Simulation summary

Compound; Space group; Case; Functional; Remark; Result
amorphous In-Ga-Zn-O (In:Ga:Zn = 2:1:2); -; O atom (bonded to 1 In and 3 Zn at 1.92 to 2.12 Å), defect-free quenched configuration #2; LAK on r2SCAN geometries; "such values missed their lab check; a learned potential made the glass"; ¹⁷O quadrupole coupling constant (C_Q) 1.76 MHz
the gas-phase ion-pair formation e⁻ + RhI4 → RhI3⁺ (rearranged) + I⁻ + e⁻; -; -; B2GP-PLYP-D3(BJ)//ωB97X-D3(BJ); "not checked against measurements; a ground state's spin is unsure"; reaction threshold energy from thermochemistry at 0 K 7.67 eV
W at the Σ5 (210)[001] symmetric tilt grain boundary in fcc Cu; -; substituting for Cu, 3.5 solute atoms per nm²; r2SCAN + Landauer transport; "this method missed its lab check on pure metals' clean boundaries; may not be converged"; "increase in resistance-area product over the clean boundary 0.631 fΩ m²; specific resistance 0.772 fΩ m²; ⟨R⟩, average electron reflection probability 47.2 %; Landauer conductance per unit area 0.6112 ×10¹⁵ S/m²"
clean W(110) vs. amorphous TiO2 with 4.1 OH/nm²; -; "initial uptake of tetrakis(dimethylamido)hafnium after the inhibitor 3-hexyne (100 Pa; a layer with a one-molecule gap in each cell wherever it stays), precursor pressure of 10 Pa"; transition-state theory on rev-vdW-DF2//r2SCAN+rVV10 (no better than guessing on published processes); "this method missed its lab check on sticking probabilities; first steps on ideal surfaces, not a film's selectivity; one patch of a glass that a learned potential made; this approach missed its lab check on selectivity; uptake on TiO2 is rough; uptake on W(110) is rough"; "log10[uptake rate on W(110) / uptake rate on TiO2] at 150 °C -10.4; log10[uptake rate on W(110) / uptake rate on TiO2] at 250 °C -10.5; log10[uptake rate on W(110) / uptake rate on TiO2] at 350 °C -10.5"
H-covered Si(001)-2×1, strained by −1.5% in its plane; -; reaction H* + H* → H2(g) (recombinative desorption) with one atom from each of two neighbouring top atoms that aren't dimerised (SiH-H and SiH-H), 2.29 nm² cell; transition-state theory on r2SCAN+rVV10; "this method missed its lab check on barriers; a lower path may exist"; "lg(k/s⁻¹) at 400 °C -6.2; lg(k/s⁻¹) at 600 °C -1.7; lg(k/s⁻¹) at 800 °C 1.1; lg(k/s⁻¹) at 1000 °C 3.1"
a-SiO2 (4.1 OH/nm²); -; "reaction [CHO2]* + MoCl5 → Cl* + [CHO2]MoCl4 at a full inhibitor layer of HCOOH (bound by HCOOH + OH* → CHO2* + H2O; 4.1 per nm²), less one molecule per cell,, 1.45 nm² supercell"; optB88-vdW//r2SCAN+rVV10; "not checked against measurements; one patch of a glass that a learned potential made; the separated products may be too high; the slab has a lower form"; net reaction energy with reactants and products at infinite separation 0.25 eV
aqueous conversion of [Pb(C2O4)(H2O)2] (distorted seesaw, singlet, ligand bound by 2 carboxyl O) to [Pb(C2O4)(H2O)] (trigonal pyramidal, singlet, ligand bound by 2 carboxyl O); -; "balanced by liquid water; ligand, in any protonation state: oxalate"; LC-ωPBE-D3(BJ)/SMD//B3LYP-D4 with no outer waters; not checked against measurements; standard Gibbs energy change (ΔG°, 25 °C) -4.8 kJ/mol
decomposition of adsorbed Mo(HCl)N to adsorbed MoN and HCl over the Mo/N-terminated (001) surface of β-Mo2N; -; -; r2SCAN+rVV10//rev-vdW-DF2; the same calculation in rev-vdW-DF2 missed its lab check; intrinsic activation energy of the surface step, from the adsorbed reactant 0.40 eV
gas-phase electron-impact dissociative ionization e + CF2Br → CFBr⁺ + F + 2e; -; -; PBE0-D3(BJ)//ωB97X-D3(BJ); not checked against measurements; reaction threshold energy from thermochemistry at 0 K 13.85 eV
a-Al2O3 (7.2 OH/nm²); -; reaction O-H* + PH3 → O-PH2* + H2, 1.11 nm² supercell; optB88-vdW//r2SCAN+rVV10; "not checked against measurements; one patch of a glass that a learned potential made; other bonds change too; the slab has a lower form"; "ΔE_r for forming the adsorbed products from the non-interacting reactants -0.26 eV; net reaction energy with reactants and products at infinite separation -0.17 eV; byproduct desorption energy, E_des 0.08 eV"
skutterudite Ru4BaSb12; -; r2SCAN-relaxed structure; PBEsol + Boltzmann transport with a constant mean free path; not checked against measurements; "transverse ordinary magnetoresistance Δρ/ρ_0 (three-axis mean, B × mean free path = 100 T·nm) 4.3 %; transverse ordinary magnetoresistance Δρ/ρ_0 (three-axis mean, B × mean free path = 1000 T·nm) 86 %; longitudinal orbital MR ratio [ρ(B) − ρ(0)]/ρ(0) at Bℓ = 100 T nm, three-axis mean 1.5 %; longitudinal orbital MR ratio [ρ(B) − ρ(0)]/ρ(0) at Bℓ = 1000 T nm, three-axis mean 19 %"
the reaction Al(CH3)2* + CuI* → Al(CH3)2I* + Cu* on Al-terminated θ-CuAl2(001); -; -; optB88-vdW//rev-vdW-DF2; "this method puts whole depositions too far uphill; the surface itself rearranges"; reaction energy relative to isolated adsorbed species, without coadsorbate interactions -0.12 eV
cubic Y2O3; Ia-3; Bi-for-Y substitution (BiY), 8a site, CN = 6 (O), d_avg = 2.28 Å; r2SCAN with HSE06 band edges; a further charge may be stable; "highest stable charge state 2 e; minimum stable charge state -2 e"
Mo-site Cu in free-standing 2H-MoTe2 single layer; -; -; rev-vdW-DF2; not checked against measurements; formation energy in the neutral charge state with chemical potentials from fcc Cu and bcc Mo 3.32 eV
m-HfO2; -; Ti–C defect pair (TiHf–CO), charge +4, at a 3-fold site of O, C1 symmetry, local vibrational mode: the 2nd highest of 3, mainly a stretch of O-C; PBEsol at r2SCAN's lattice; its lab check passed, but had no case like this; harmonic wavenumber ν̃ 1141 cm-1
O vacancy near the interface of HfO2/SiO2 on the Si(001) substrate; -; 0.3 Å into the Si from interface 1, the upper (001) face of Si against SiO2, total charge 0, reaction: among the atoms of Si-Si + HCl, a step that breaks Si-Si, Hf-Cl and O-H and forms Si-H, Si-Cl and Si-H; RPBE; "one path at one site in one model; a more direct path may be much lower; an end point may not be fully relaxed; more than one step, with one saddle converged; not checked against measurements"; transition-state energy relative to the isolated neutral site and gas-phase HCl 1.51 eV